{"formula": "unsupported (1̄11) nanosheet comprising 6 cationic layers of m-ZrO₂ (P21/c)", "case": "adsorbate-free, 1 Be substituted for Zr and 1 O removed per 44 Å² cell, Be one cation layer below the outermost", "xc": "r²SCAN on r²SCAN+rVV10 geometries", "remark": "not checked against measurements; includes a lasting rearrangement of the host; includes a move of the O vacancy to the surface", "solution energy (taking up wurtzite BeO and giving off monoclinic ZrO2) [eV per Be]": 2.408, "change on doping in the vacuum-level step (face near the dopants minus far face) [eV]": -0.27}